Simulation summary

crystal, symmetry, case, theory, work function [eV]
Hf2In4Ga, P4/mbm, (110) surface, DFT-r2SCAN, 3.98
Zr4PdGa, P4/mcc, (112) surface, DFT-r2SCAN, 3.77
Y3Ge4, #63, (1 1 4) surface plane, DFT-r2SCAN, 3.57
IrO2, #136, (1 0 0) surface plane, DFT-r2SCAN, 6.15
TiV2C2, Immm, (010) surface, DFT-r2SCAN, 4.02
Y4N3, R-3m, (0001) surface, r²SCAN+D4, 4.34
SmMnSi, #129, (0 0 1) surface plane, DFT-r2SCAN, 2.57
Ag3SeF2, #71, (1 0 3) surface plane, r²SCAN+rVV10, 5.36